DFT results

Crystal	Case	Method	Calculated band gap [eV]
LaCu2	(110) surface slab, thickness ≈ 13 Å, Ag substituted for the outermost Cu	DFT-HSE06	0.00